DFT results

Within r²SCAN, cubic Co<sub>2</sub>TiZr [Fm-3m] (-1.6% biaxial strain in the (111) plane) is found to have a DOS within ~0.2 eV of E<sub>F</sub> of 0.595 states/eV per atom, an average Fermi velocity of 3.462 10⁵ m/s, a spin polarization near E<sub>F</sub> of 55.90 %, a max. atomic spin moment m<sub>s</sub> of 1.411 μB, an energy relative to the unstrained structure of 6.008 meV atom⁻¹ and a direction-averaged in-plane stress σ<sub>ip</sub> (positive for tension) of -3.798 GPa.